DFT results

Compound; Symmetry; Case; Theory; Remark; Substitution energy [eV]
chalcopyrite copper aluminum telluride; -; Na_{Al}, substituted fraction x = 1/8; HSE06; doubtful: it includes the strain energy of another functional's geometry; 1.59
tetragonal TiNi2Si3; I4/mmm; Pd_{Ni} (5-fold site), substituted fraction x = 1/16; r²SCAN+rVV10; doubtful: it includes the strain energy of another functional's geometry; 0.98
YNiAu; P21/c; In substituting for Au, 1 in 8; HSE06; -; 0.24
orthorhombic LiIrSn4; Fmmm; Au_{Li}, substituted fraction x = 1/4; LDA; doubtful: it includes the strain energy of another functional's geometry; 1.33
trigonal Ba3Zr2TaO9; P-3m1; F_{O} (next to 2 Zr), substituted fraction x = 1/18; SevenNet-l3i5 (machine-learned potential); -; 0.93
cubic Pd2P; Fm-3m; Cu_{Pd}, substituted fraction x = 1/16; HSE06; -; 0.66
C15 NbCo2; Fd-3m; Cr_{Co}, substituted fraction x = 1/16; PBEsol; -; 0.12
hexagonal Mg3In; P63/mmc; Sn_{In}, substituted fraction x = 1/12; vdW-DF2; doubtful: it includes the strain energy of another functional's geometry; -0.01
tetragonal LaCuZnGa2; I-4m2; Co_{Cu}, substituted fraction x = 1/5; optB88-vdW; doubtful: it includes the strain energy of another functional's geometry; 0.42
tetragonal Zn2SnSiP4; I-4; In_{Si}, substituted fraction x = 1/5; r2SCAN; -; 0.95
karrooite (MgTi2O5); Cmcm; Si substituting for O (next to 2 Mg and 2 Ti), 1 in 30; mBEEF; doubtful: it includes the strain energy of another functional's geometry; 10.97
monoclinic MnFeCo2Ni4; C2/m; Ti_{Mn}, substituted fraction x = 1/4; PET-OMat-S (machine-learned potential); -; -0.93